DFT results

Formula  Functional  Remark  Result
EI fragmentation of gaseous Te(OH) to Te⁺ (Te(OH) + e⁻ → Te⁺ + OH + 2e⁻)  ωB97M-V//ωB97X-D3(BJ)  not checked against measurements  thermochemical threshold at 0 K 11.60 eV
the gas-phase dissociation SiHMeCl2⁻ → SiMeCl2⁻ + H  ωB97M-V//ωB97X-D3(BJ)  not checked against measurements; the ion is at best metastable  dissociation energy D_0 1.67 eV